{"formula": "F on O's site in a stack of monoclinic ZrO2(010) between TiN(001) electrodes with 5.5 more O per nm²", "case": "2.0 Å from the outermost atomic plane of the electrode at interface 1, coordinated by 1 Ti and 2 Zr, 9.2×10¹³ cm⁻²", "xc": "DFT-r2SCAN", "remark": "one site in one model; not checked against measurements", "formation energy at the electrode's Fermi level (against F2 molecules and O2 molecules) [eV]": -0.83}
{"formula": "aluminum incorporated in place of hafnium in an orthorhombic Hf0.5Zr0.5O2 thin-film stack contacted on both sides by TiN(111)", "case": "7-fold O-coordinated site in o-Hf0.5Zr0.5O2, 7.7 Å from the outer electrode plane at interface 2, 6.3×10¹³ cm⁻²", "xc": "LAK", "remark": "one site in one model; far spins add noise; not checked against measurements", "formation energy at the electrode's Fermi level (against fcc Al and hcp Hf) [eV]": 1.60}
{"formula": "interstitial oxygen in a monoclinic HfO2(001) stack between TiN(111) electrodes", "case": "interface 1, 3.5 Å on the electrode side, density per area 6.3×10¹³ cm⁻²", "xc": "DFT-PBEsol", "remark": "one site in one model; the defect moves or rebonds away from this site; only metastable here; not checked against measurements", "formation energy at the electrode's Fermi level (against O2 molecules) [eV]": -0.16}
{"formula": "O_i in the W(110)-electrode/amorphous HfO2/W(110)-electrode stack with 6.2 nm⁻² of excess O", "case": "1.4 Å from the outermost atomic plane of the electrode at interface 2, 8.8×10¹³ cm⁻²", "xc": "DFT-HSE06", "remark": "one site in one model; not checked against measurements", "formation energy at the electrode's Fermi level (against O2 molecules) [eV]": -3.99}